| Compound | Symmetry | Method | ΔE_f [eV atom⁻¹] |
|---|---|---|---|
| tetragonal La3MoN5 | I4/mcm, tetragonal | r2SCAN+rVV10 | -1.46 |